Simulation summary

PBEsol gives Sc<sub>5</sub>CuS<sub>8</sub> (F-43m) a hole effective mass (harmonic mean over directions) of 0.967 m_0.
PBEsol predicts that RbNa2SbO4 (I-42m) (remark: doubtful) has a hole effective mass (harmonic mean over directions) of 3.239 m_0.
MVS predicts that In<sub>6</sub>AlGaPtO<sub>8</sub> (F-43m) (remark: doubtful) has a hole effective mass (harmonic mean over directions) of 1.664 m_0.
r2SCAN gives HgMg2Zn2SeTe4 (Cm) a hole effective mass (harmonic mean over directions) of 0.262 m_0.
r2SCAN+D3(BJ) gives a sheet of ordered W<sub>0.4</sub>Mo<sub>0.6</sub>S<sub>1.2</sub>Se<sub>0.8</sub> (Cm) (1 layer) a hole effective mass (harmonic mean over directions) of 0.513 m_0.
PBEsol gives CsMgZn<sub>3</sub>P<sub>3</sub> (Pmm2) a hole effective mass (harmonic mean over directions) of 0.365 m_0.
MS0 gives BaYAgSSe<sub>2</sub> (Cmcm) a hole effective mass (harmonic mean over directions) of 0.505 m_0.
r2SCAN gives Cs₂RuF₂I₂Br₂ (Fmmm) (remark: doubtful) a hole effective mass (harmonic mean over directions) of 2.300 m_0.
PBEsol predicts that Cs<sub>3</sub>TaO<sub>4</sub> (I-42m) has a hole effective mass (harmonic mean over directions) of 2.315 m_0, a shear modulus (VRH average) of 7.12 GPa, a Hill-averaged Young's modulus of 19.73 GPa, an elastic constant C<sub>11</sub> of 38.30 GPa and an elastic constant C<sub>12</sub> of 22.78 GPa.
EV93 predicts that ordered Pb<sub>2</sub>SnSTe<sub>0.5</sub>Se<sub>1.5</sub> (Amm2) has a hole effective mass (harmonic mean over directions) of 0.366 m_0.
r2SCAN+D4 predicts that CdSbO2F (P21/m) has a hole effective mass (harmonic mean over directions) of 0.877 m_0.
PBEsol+D3(BJ) predicts that In<sub>2</sub>GaP<sub>2</sub>As (Cm) has a hole effective mass (harmonic mean over directions) of 0.076 m_0.
SOGGA gives InGaSe3 (Cc) a hole effective mass (harmonic mean over directions) of 0.305 m_0.
r2SCAN predicts that HgGe2S2 (R-3m) has a hole effective mass (harmonic mean over directions) of 0.448 m_0.
PBEsol gives SbVO<sub>4</sub> (Pbcn) (remark: doubtful: two programs disagree under PBEsol) a hole effective mass (harmonic mean over directions) of 1.208 m_0.
r2SCAN predicts that ordered GaTe<sub>0.25</sub>Se<sub>0.5</sub>S<sub>0.25</sub> (Pm) has a hole effective mass (harmonic mean over directions) of 0.350 m_0.